Calculated properties

Q: What does r2SCAN give for Sc<sub>3</sub>MgC [No. 194]?
A: The free-carrier plasma energy without interband screening is 2.08 eV, the minimum Drude plasma frequency over polarization directions is 1.63 eV, the energy of the lowest plasmon mode is 11.60 eV, the solar-weighted absorptance of an optically thick sample is 50 %, the visible light transmittance of a 10 nm film is 37 % and the hyperbolic bandwidth is 0.00 eV.

Task: estimate the r2SCAN result for MgPdPtCu [Pmmm].
Answer: free-carrier plasma energy without interband screening 6.45 eV, minimum Drude plasma frequency over polarization directions 6.12 eV, plasmonic FOM (−Re ε/Im ε) at 633 nm 0.09, solar-weighted absorptance of an optically thick sample 36 %, visible light transmittance of a 10 nm film 21 % and hyperbolic bandwidth 0.00 eV

Q: What does r2SCAN give for Y<sub>4</sub>AgZn<sub>3</sub> [No. 166]?
A: The free-carrier plasma energy without interband screening is 3.57 eV, the minimum Drude plasma frequency over polarization directions is 3.40 eV, the energy of the lowest plasmon mode is 12.61 eV, the solar-weighted absorptance of an optically thick sample is 47 %, the visible light transmittance of a 10 nm film is 32 % and the hyperbolic bandwidth is 0.00 eV.

Q: What does r²SCAN+rVV10 give for Ca4Pd3Sb8 [P-4m2]?
A: The free-carrier plasma energy without interband screening is 4.59 eV, the minimum Drude plasma frequency over polarization directions is 1.65 eV, the energy of the lowest plasmon mode is 14.27 eV, the plasmonic FOM (−Re ε/Im ε) at 633 nm is 1.4, the solar-weighted absorptance of an optically thick sample is 30 % and the visible light transmittance of a 10 nm film is 46 %.

Q: What does r2SCAN give for Sc6Co2Si [Immm]?
A: The free-carrier plasma energy without interband screening is 1.60 eV, the minimum Drude plasma frequency over polarization directions is 1.14 eV, the energy of the lowest plasmon mode is 14.31 eV, the solar-weighted absorptance of an optically thick sample is 44 %, the visible light transmittance of a 10 nm film is 22 % and the hyperbolic bandwidth is 0.00 eV.

Task: estimate the r2SCAN result for LuPt2Be [Cmcm].
Answer: free-carrier plasma energy without interband screening 4.25 eV, minimum Drude plasma frequency over polarization directions 3.90 eV, energy of the lowest plasmon mode 13.90 eV, plasmonic FOM (−Re ε/Im ε) at 633 nm 0.16, solar-weighted absorptance of an optically thick sample 41 % and visible light transmittance of a 10 nm film 26 %

Task: estimate the r2SCAN result for Mg4IrAu2 [R-3m].
Answer: free-carrier plasma energy without interband screening 5.34 eV, minimum Drude plasma frequency over polarization directions 4.77 eV, energy of the lowest plasmon mode 10.69 eV, plasmonic FOM (−Re ε/Im ε) at 633 nm 0.11, solar-weighted absorptance of an optically thick sample 37 % and visible light transmittance of a 10 nm film 20 %

Task: estimate the r2SCAN result for ScNi<sub>3</sub>Al<sub>9</sub> [No. 155].
Answer: free-carrier plasma energy without interband screening 3.40 eV, minimum Drude plasma frequency over polarization directions 3.15 eV, energy of the lowest plasmon mode 16.18 eV, solar-weighted absorptance of an optically thick sample 47 %, visible light transmittance of a 10 nm film 18 % and hyperbolic bandwidth 0.00 eV

Q: What does r2SCAN give for Y2MgPt4Ge3 [P-4m2]?
A: The free-carrier plasma energy without interband screening is 4.19 eV, the energy of the lowest plasmon mode is 16.07 eV, the plasmonic FOM (−Re ε/Im ε) at 633 nm is 0.03, the solar-weighted absorptance of an optically thick sample is 44 %, the visible light transmittance of a 10 nm film is 39 % and the hyperbolic bandwidth is 0.00 eV.

Task: estimate the r2SCAN result for La<sub>2</sub>Ag<sub>3</sub>ZnAl<sub>4</sub> [No. 115].
Answer: free-carrier plasma energy without interband screening 4.60 eV, minimum Drude plasma frequency over polarization directions 3.77 eV, energy of the lowest plasmon mode 12.08 eV, plasmonic FOM (−Re ε/Im ε) at 633 nm 0.01, solar-weighted absorptance of an optically thick sample 40 % and visible light transmittance of a 10 nm film 28 %

Q: What does r2SCAN give for BaSrPd2Al4 [Amm2]?
A: The free-carrier plasma energy without interband screening is 3.91 eV, the minimum Drude plasma frequency over polarization directions is 3.16 eV, the energy of the lowest plasmon mode is 11.60 eV, the plasmonic FOM (−Re ε/Im ε) at 633 nm is 0.48, the solar-weighted absorptance of an optically thick sample is 42 % and the visible light transmittance of a 10 nm film is 45 %.

Task: estimate the r²SCAN+rVV10 result for La<sub>8</sub>AsTe<sub>4</sub>S<sub>3</sub> [No. 166].
Answer: free-carrier plasma energy without interband screening 2.40 eV, minimum Drude plasma frequency over polarization directions 1.60 eV, energy of the lowest plasmon mode 1.90 eV, transparency bandwidth above the plasmon resonance 0.00 eV, solar-weighted absorptance of an optically thick sample 54 % and visible light transmittance of a 10 nm film 73 %

Q: What does r2SCAN give for Y<sub>5</sub>Ir<sub>4</sub>Zn [No. 123]?
A: The free-carrier plasma energy without interband screening is 3.69 eV, the minimum Drude plasma frequency over polarization directions is 2.96 eV, the energy of the lowest plasmon mode is 11.24 eV, the plasmonic FOM (−Re ε/Im ε) at 633 nm is 0.86, the solar-weighted absorptance of an optically thick sample is 37 % and the visible light transmittance of a 10 nm film is 44 %.

Task: estimate the r2SCAN result for BaPd<sub>6</sub>Ga<sub>4</sub> [No. 187].
Answer: free-carrier plasma energy without interband screening 3.67 eV, minimum Drude plasma frequency over polarization directions 3.59 eV, energy of the lowest plasmon mode 11.77 eV, plasmonic FOM (−Re ε/Im ε) at 633 nm 0.20, solar-weighted absorptance of an optically thick sample 40 % and visible light transmittance of a 10 nm film 28 %

Task: estimate the r2SCAN result for NiPd4 [R-3m].
Answer: free-carrier plasma energy without interband screening 6.26 eV, minimum Drude plasma frequency over polarization directions 4.91 eV, energy of the lowest plasmon mode 7.79 eV, plasmonic FOM (−Re ε/Im ε) at 633 nm 0.76, solar-weighted absorptance of an optically thick sample 27 % and visible light transmittance of a 10 nm film 22 %

Task: estimate the r2SCAN result for Zr4NiGa3 [Pmm2].
Answer: free-carrier plasma energy without interband screening 2.92 eV, minimum Drude plasma frequency over polarization directions 2.05 eV, energy of the lowest plasmon mode 15.80 eV, solar-weighted absorptance of an optically thick sample 45 %, visible light transmittance of a 10 nm film 33 % and hyperbolic bandwidth 0.00 eV